compound  space group  system  theory  remark  result
vapor-phase conversion of TaH2(CH3O)3 and AlH3 into TaH3(CH3O)2 and AlH2(CH3O) by exchange of ligands  -  -  transition-state theory with Eckart tunneling on CCSD(T)//ωB97X-D3(BJ)  not checked against measurements; in ωB97M-V at 300 °C it's limited by collisions, so only an upper bound; overstated, as the saddle lies below the reactants; the pair may be trapped as a complex; its basis overbinds saddles with such heavy atoms, so the barrier is probably too low  base-10 logarithm of the limiting high-pressure rate constant k∞ in cm³ molecule⁻¹ s⁻¹ at 100 °C -9.5; base-10 logarithm of the limiting high-pressure rate constant k∞ in cm³ molecule⁻¹ s⁻¹ at 200 °C -9.4; base-10 logarithm of the limiting high-pressure rate constant k∞ in cm³ molecule⁻¹ s⁻¹ at 300 °C -9.3; base-10 logarithm of the limiting high-pressure rate constant k∞ in cm³ molecule⁻¹ s⁻¹ at 400 °C -9.3
ordered Hf0.5Zr0.5O2  Pc, #7  interstitial O, net spin 0 μB at charge +2 and 1 μB at charge +1, in a metastable form at charge +1  DD-r²SCAN  one charge is never the lowest (negative U); the carrier changes its orbital on the way; the host also self-traps holes; such barriers missed their lab check, and real ones can be far lower  classical hole trapping barrier from configuration-coordinate potential energy curves, defect charge +1 before capture 0.17 eV
bare, unpassivated (001) surface of the C54 polymorph of TiSi2  -  surface Si atom (bonded to 2 Si and 4 Ti, and to Si of the adsorbate; 0.1 Å below the adsorbate-free surface's top heavy atom; one of 2 alike) beside reacted SiI4 (split into Si (on Si and Ti) and 4 × I (on Ti)), coverage 0.64 per nm²  r²SCAN+rVV10  the thin slab distorts; the surface is metastable, as it has a lower form; other products may be lower  shortest Si–Si bond 2.49 Å; upper end of the Si–Si bond-length range 2.58 Å; minimum Si–Ti bond length 2.54 Å; max. Si-Ti bond distance 2.80 Å; d(Si_surf–Si_ads) 2.29 Å
α-Al2O3  -  Au-for-Al substitution, charge 0, spin 1, about C3 symmetry, nucleus: O with 3 Al at 1.84 to 2.00 Å and 1 Au at 2.16 Å, 2.16 Å from the atom with the most spin, mean of 3 alike  DD-PBE0 on HSE06 geometries  -  isotropic part of the ¹⁷O hyperfine tensor -38.0 MHz; anisotropic ¹⁷O hyperfine coupling constant b (A∥ = a + 2b) -15.2 MHz; e²qQ/h for ¹⁷O 2.84 MHz; spin density integrated over the atom's Voronoi cell 0.164 electrons
amorphous ternary oxide containing indium and zinc in a mole ratio of 2 to 1  -  O atom (bonded to 4 In; 3.60 Å from the defect) at an O vacancy holding two H (charge +2; as one H on metal and a hydroxyl; the missing O was bonded to 4 In; nearest metals In at 1.9 Å, In at 2.4 Å, In at 2.5 Å, In at 2.9 Å and Zn at 3.5 Å)  r2SCAN  not checked against measurements; a learned potential made the glass; without the cell's charged background, about 0.2 eV higher per unit of positive charge; with the core hole its sign may differ  O 1s XPS binding energy shift (initial-state approximation) referenced to the mean of all O sites in the defect-free film 0.20 eV; initial-state chemical shift of the O 1s XPS binding energy from the same atom's defect-free value 0.11 eV
amorphous In-Ga-Zn oxide (In:Ga:Zn = 3:1:2)  -  H atom (neighbours In at 1.82 Å (which has 4 O), Zn at 1.98 Å (5 O); nearest O at 2.65 and 2.67 Å) at interstitial H (charge -1; as H on metal; nearest metals In at 1.8 Å, Zn at 2.0 Å, Ga at 2.7 Å, In at 2.8 Å and Zn at 2.9 Å)  LAK on r²SCAN geometries  such values missed their lab check, which had only other elements; a learned potential made the glass; usually not the lowest form at this charge; includes a lasting rearrangement of the glass  nuclear quadrupole coupling constant C_Q of ²H 0.042 MHz; quadrupole asymmetry parameter η 0.32
a free-standing (110) film of 6 cation layers cut from rutile (P42/mnm) TiO2  -  2×1 cell, bare, doped with 1 La for Ti and 1 F for O per 38 Å² cell, dopants in the second cation layer  r²SCAN on r²SCAN+rVV10 geometries  the same calculation in r2SCAN+rVV10 missed its lab check  segregation energy relative to the film center (negative if favorable) -0.559 eV per La
reaction Cu(P(CH3)3)(Cp)* → Cu(cyclo[CCHCHCHCH])(P(CH3)3)* + H* on Cu(111)  -  -  harmonic transition-state theory on RPBE//rev-vdW-DF2  an adsorbate's ring lies on the surface, and has nearly left its metal  common logarithm of the rate constant of the back reaction in s⁻¹ per site, at 300 °C and unit coverages 3.5